Calculated properties

Task: estimate the r²SCAN+rVV10 result for MgGaAlSe4 (I-4).
Answer: constant-volume specific heat capacity at 298 K 0.366 J/(g K)

Q: What does r²SCAN+rVV10 and r²SCAN give for GaAlSe₃ (Cc, #9)?
A: The centre wavenumber of the strongest Raman band is 158 cm⁻¹, the area percentage of the strongest Raman peak is 34, the Raman efficiency of the strongest peak is 2000 ×10⁻⁹ per cm per sr, the Raman scattering efficiency dS/dΩ summed over all modes is 5900 ×10⁻⁹ per cm per sr and the mean optical dielectric constant is 6.29.

Q: What does r²SCAN give for InAl(BO3)2 (R-3)?
A: The rms vibrational amplitude of indium in the c direction at 298 K is 0.059 Å, the u_rms,⊥c(In, 298 K) is 0.059 Å, the rms vibrational amplitude of aluminum in the c direction at 298 K is 0.061 Å, the u_rms,⊥c(Al, 298 K) is 0.056 Å, the rms vibrational amplitude of boron in the c direction at 298 K is 0.070 Å and the u_rms,⊥c(B, 298 K) is 0.058 Å.

Task: estimate the r²SCAN+rVV10 result for Tl2SnAs2S6 (P-3) (at 300 K).
Answer: percentage ratio of third-order to harmonic forces under classical thermal sampling 19, % of heat-carrying phonon scattering from 4ph processes 26 and coherence contribution to lattice thermal conductivity in percent 25